First-principles data

CdIn2S2Se2 (C2, No. 5), Pb at the In position (site 1 of 2), substitution level 1/10 by r2SCAN+rVV10 → substitution energy 1.64 eV
Ca2Pt5P2 (P4/mmm, No. 123) by HSE06 → density of states within about 0.4 eV of the Fermi level 0.251 states/eV per atom
ZrCoCu2(100) slab (I4/mmm, No. 139), film thickness 5.4 Å by EAM (force field) → surface energy 2.21 J/m²
Pd2Bi(110) slab (Cmc2_1, No. 36), film thickness 10.1 Å by HSE06 (remark: doubtful: it includes the strain energy of another functional's geometry) → surface energy 0.70 J/m²